Calculated properties

Crystal, Space group, System, Method, Result
LuB2, P6/mmm, with the lattice vectors of MgB2, r2SCAN, ρ0λ within the basal plane 8.610 10⁻¹⁶ Ω m²; ρλ along the c-axis 11.45 10⁻¹⁶ Ω m²
Rb, Im-3m, "+2.4% biaxial strain in the (111) plane, other dimensions held", PBE, ρ0λ within the basal plane 25.66 10⁻¹⁶ Ω m²; ρλ along the c-axis 25.75 10⁻¹⁶ Ω m²
AgLi, P-6m2, -, PBE, ρ0λ within the basal plane 9.107 10⁻¹⁶ Ω m²; ρλ along the c-axis 11.01 10⁻¹⁶ Ω m²
face-centered cubic Ir, -, -1.5% biaxial strain parallel to (001), PBEsol, "ρ0λ within the basal plane 3.714 10⁻¹⁶ Ω m²; ρλ along the c-axis 3.424 10⁻¹⁶ Ω m²; E_strain 14.12 meV per atom; average in-plane normal stress (+ tensile, − compressive) -11.16 GPa"
InTe, Fm-3m, -3% biaxial strain in the (111) plane, PBE+D3, "ρ0λ within the basal plane 12.19 10⁻¹⁶ Ω m²; ρλ along the c-axis 10.87 10⁻¹⁶ Ω m²; average in-plane normal stress (+ tensile, − compressive) -2.060 GPa"
hexagonal WC, P-6m2, +2% biaxial strain in the (0001) plane, PBE, "ρ0λ within the basal plane 22.38 10⁻¹⁶ Ω m²; ρλ along the c-axis 34.02 10⁻¹⁶ Ω m²; E_strain 21.66 meV per atom; average in-plane normal stress (+ tensile, − compressive) 15.86 GPa"
tetragonal ZnNi, -, -, PBEsol, ρ0λ within the basal plane 13.29 10⁻¹⁶ Ω m²; ρλ along the c-axis 6.367 10⁻¹⁶ Ω m²
AlCu2Ru, P-3m1, -, r2SCAN, ρ0λ within the basal plane 6.955 10⁻¹⁶ Ω m²; ρλ along the c-axis 10.53 10⁻¹⁶ Ω m²; VRH Poisson's ratio 0.320; longitudinal wave speed cL in a polycrystal 5.798 km s⁻¹; transverse acoustic velocity vT in polycrystalline form 2.984 km s⁻¹; Debye temperature from elastic constants 424.6 K
bcc V, -, -0.5% biaxial strain parallel to (001), PBE, "ρ0λ within the basal plane 3.470 10⁻¹⁶ Ω m²; ρλ along the c-axis 3.505 10⁻¹⁶ Ω m²; E_strain 0.455 meV per atom; average in-plane normal stress (+ tensile, − compressive) -1.159 GPa"
B11 CuTi, -, +1% biaxial strain parallel to (001), PBEsol, "ρ0λ within the basal plane 9.572 10⁻¹⁶ Ω m²; ρλ along the c-axis 14.22 10⁻¹⁶ Ω m²; E_strain 1.451 meV per atom; average in-plane normal stress (+ tensile, − compressive) 1.805 GPa"
HfZr2CN2, P-3m1, -, PBEsol, ρ0λ within the basal plane 8.702 10⁻¹⁶ Ω m²; ρλ along the c-axis 10.97 10⁻¹⁶ Ω m²; VRH Poisson's ratio 0.222; longitudinal wave speed cL in a polycrystal 7.281 km s⁻¹; transverse acoustic velocity vT in polycrystalline form 4.350 km s⁻¹; Debye temperature from elastic constants 625.9 K
AlCuHf2, P4/mmm, with the lattice vectors of Ti2CuAl, PBEsol, ρ0λ within the basal plane 9.791 10⁻¹⁶ Ω m²; VRH Poisson's ratio 0.311; longitudinal wave speed cL in a polycrystal 5.218 km s⁻¹; transverse acoustic velocity vT in polycrystalline form 2.735 km s⁻¹; Debye temperature from elastic constants 371.6 K
HfRuNiSi2, I-4m2, -, PBEsol, ρ0λ within the basal plane 15.81 10⁻¹⁶ Ω m²; ρλ along the c-axis 8.705 10⁻¹⁶ Ω m²; VRH Poisson's ratio 0.295; longitudinal wave speed cL in a polycrystal 5.979 km s⁻¹; transverse acoustic velocity vT in polycrystalline form 3.225 km s⁻¹; Debye temperature from elastic constants 443.4 K
bcc Mo, -, -1.6% biaxial strain parallel to (001), LDA, ρ0λ within the basal plane 5.648 10⁻¹⁶ Ω m²; ρλ along the c-axis 5.574 10⁻¹⁶ Ω m²
NiRu, R-3m, -, PBE, ρ0λ within the basal plane 4.453 10⁻¹⁶ Ω m²; ρλ along the c-axis 4.963 10⁻¹⁶ Ω m²
rocksalt NbC, -, +0.75% axial strain in the [001] direction, r2SCAN, ρ0λ within the basal plane 7.170 10⁻¹⁶ Ω m²; ρλ along the c-axis 7.208 10⁻¹⁶ Ω m²; E_strain 1.156 meV per atom; uniaxial stress (tension positive) 4.436 GPa